DFT results

DFT (r2SCAN) gives Ge substituting for Mo (6-fold site) in Mo3B2 (space group P4/mbm) (16.7% Ge) a density of states within about 0.4 eV of the Fermi energy of 0.460 states/eV per atom.
DFT-PBEsol predicts that a neutral In vacancy (12-fold site) in Zr$_{4}$MoIn$_{3}$ (space group P4/mmm) (32-atom supercell) has a density of states within about 0.4 eV of the Fermi energy of 0.672 states/eV per atom.
SOGGA predicts that Ca$_{2}$FeWO$_{6}$ (space group R3) has a density of states within about 0.4 eV of the Fermi energy of 0.292 states/eV per atom, a spin polarisation in the vicinity of the Fermi level of -99.69 % and a largest local spin magnetic moment μ$_{spin}$ of 3.620 μB.
DFT-PBEsol predicts that a Lu-for-vanadium substitution in CsCl-type VRu (with 12.5% lutetium) has a density of states within about 0.4 eV of the Fermi energy of 1.263 states/eV per atom.
r²SCAN+rVV10 predicts that a Sb-for-vanadium substitution in corundum-type V$_{2}$O$_{3}$ (space group R$\bar{3}$c) (1 out of 16) has a density of states within about 0.4 eV of the Fermi energy of 0.432 states/eV per atom, a spin polarisation in the vicinity of the Fermi level of 99.55 %, a net spin magnetic moment per cell of 30 μB and a largest local spin magnetic moment μ$_{spin}$ of 1.719 μB.
hybrid DFT (HSE06) predicts that Zr$_{3}$Nb$_{3}$C$_{2}$N$_{4}$ (space group P4mm) has a density of states within about 0.4 eV of the Fermi energy of 0.294 states/eV per atom.
DFT (r2SCAN) predicts that a W-for-Mo substitution in MoPt$_{2}$ (space group Cmcm) (1 out of 12) has a density of states within about 0.4 eV of the Fermi energy of 0.539 states/eV per atom.
DFT (r2SCAN) gives a La-for-Ti substitution in MoSi2-type Ti$_{2}$Pd (space group I4/mmm) (with 10% lanthanum) a density of states within about 0.4 eV of the Fermi energy of 0.835 states/eV per atom.
r²SCAN+SOC predicts that a neutral Ta vacancy (next to 4 Au, 4 Nb and 6 Ta) in Ta$_{3}$Nb$_{2}$Au (space group P4/mmm) (24-atom supercell) has a density of states within about 0.4 eV of the Fermi energy of 0.948 states/eV per atom.
DFT-PBEsol gives AgAl (space group P$\bar{3}$) a density of states within about 0.4 eV of the Fermi energy of 0.228 states/eV per atom.
r²SCAN+rVV10 predicts that a Li-for-Cu substitution in infinite-layer SrCuO$_{2}$ (1 out of 8) (remark: doubtful: the cells may be in different spin or electronic states, so their differences needn't come from the stated change) has a density of states within about 0.4 eV of the Fermi energy of 0.163 states/eV per atom.
SG4 predicts that a La-for-Ba substitution in Ba$_{2}$WInO$_{6}$ (space group Fm$\bar{3}$m) (1 out of 8) (remark: doubtful: the average over energy may be far from the value at the Fermi level itself, and can even change the other way) has a density of states within about 0.4 eV of the Fermi energy of 0.579 states/eV per atom.
rMS-RPBEl gives Ta2NbWC2 (space group P3m1) a density of states within about 0.4 eV of the Fermi energy of 0.330 states/eV per atom.
DFT (r2SCAN) gives a neutral Ag vacancy in AgCu$_{2}$Al (space group P4mm) (32-atom supercell) a density of states within about 0.4 eV of the Fermi energy of 0.271 states/eV per atom.
DFT (LDA) gives TiMnGe (space group Ima2) a density of states within about 0.4 eV of the Fermi energy of 0.804 states/eV per atom, a spin polarisation in the vicinity of the Fermi level of -29.96 % and a largest local spin magnetic moment μ$_{spin}$ of 1.706 μB.
DFT-PBEsol gives a neutral C interstitial in HfTi$_{2}$Si$_{2}$ (space group P4/mbm) (30-atom supercell) a density of states within about 0.4 eV of the Fermi energy of 0.615 states/eV per atom.